Calculated properties

(EtCp)2Ru adsorbed on clean W(110), not dissociated, surface concentration 0.88E14 cm-2 by rev-vdW-DF2 (remark: the same calculation in r2SCAN+rVV10 missed its lab check; partly dissociated, with a bond stretched by over 18%) => E$_{ads}$ (negative for stable adsorption) -3.94 eV
4H-carborundum (P6$_{3}$mc, No. 186), aluminum–fluorine complex (AlSi–FC), 4H polytype, charge +1, spin 1/2, on the hexagonal site of Si and the quasi-cubic site of C, about Cs symmetry, nucleus: F with 1 Si at 1.77 Å and 1 Al at 1.95 Å, part of the defect, 2.48 Å from the atom with the most spin by HSE06 hybrid DFT (remark: this charge is never the stable one; in a test radical the isotropic part was over 25% off the all-electron value) => principal value of A(¹⁹F) with the smallest magnitude 1615 MHz, principal value of A(¹⁹F) with the second-largest magnitude 1627 MHz, ¹⁹F hyperfine A-tensor eigenvalue with the largest absolute value 1820 MHz, core-polarisation correction to a$_{iso}$(¹⁹F) -6.64 MHz
fluorinated monoclinic HfO2(-111), with 18.3 F per nm², ligand transfer F* + SiF2Cl2 → Cl* + SiF3Cl, which hands Cl to a top Hf atom (originally bonded to 5 F and 3 O), 1.31 nm² cell by HSE06-D3(BJ)//r2SCAN+rVV10 (remark: r2SCAN+rVV10 missed its lab check on barriers; the barrier may be largely the molecule's release from another site; the starting site has a lower form; the surface is metastable, as it has a lower form) => intrinsic activation energy (relative to the adsorbed reactant) 1.10 eV, transition-state energy vs. reactants at infinite separation 0.51 eV, barrier for the reverse step, starting from the adsorbed products 0.68 eV
In diffusion along the coincident-site Ir(111)/SiO$_{2}$(0001) heterointerface (O-terminated α-quartz SiO$_{2}$), coincidence-site match of 13:4 surface cells, θ = 13.9°, SiO$_{2}$ strain -0.4%, -0.4% by RPBE (remark: the same calculation in r2SCAN missed its lab check; an idealized interface; metastable, as the host can rebuild around the defect) => segregation energy from the Ir lattice interior, most stable bulk site as reference (negative = stable segregation) -1.83 eV